Calculated properties

According to DFT-r2SCAN, V_Zr^{×} in Mg3 Zr1 (P6_3/mmc, No. 194) (supercell of 24 atoms) has a mean density of states in a window of roughly ±0.4 eV centred on E_F of 0.674 states/eV per atom.

According to HISS, a (110)-oriented film of Ir1 Sr2 (about 8 Å thick, with platinum in place of the outermost iridium) (remark: doubtful) has a mean density of states in a window of roughly ±0.2 eV centred on E_F of 0.503 states/eV per atom.

According to DFT-HSE06, Ge_N in Cl3 La4 N1 S3 (P6_3mc, No. 186) (substituted fraction x = 1/4) has a theoretical widest gap in the density of states around E_F of 1.313 eV, a theoretical E_gap (HOMO-LUMO) of 0.633 eV, a total magnetization of the cell of 1 Bohr magnetons and a largest local spin magnetic moment μ_spin of 0.299 Bohr magnetons.

Experiment gives CaTiO3 (Pnma) a band gap of 3.49 eV (perovskite, commercial sample). According to r²SCANh, orthorhombic CaTiO3 (Pnma) has a theoretical widest gap in the density of states around E_F of 3.649 eV and a theoretical E_gap (HOMO-LUMO) of 3.649 eV.

At the DFT-r2SCAN level, the (10-10) facet of Ge1 Mn1 (P6/mmm, No. 191) (7.2-Å-thick slab) shows a net magnetic moment μ of 1.45 Bohr magnetons per atom.

According to PET-OMat-S+D3(BJ) (machine-learned potential), Cs5CuAs2 (R-3m) has a B_0 of 16 GPa.

At the DFT-r2SCAN level, Ag6 Au5 Sn1 (Immm, No. 71) shows a volume per atom of 17.8 Å^3/atom.

At the revTPSS level, Ir1 Mo1 Si1 (Pnma, No. 62) shows a mean density of states in a window of roughly ±0.4 eV centred on E_F of 0.698 states/eV per atom.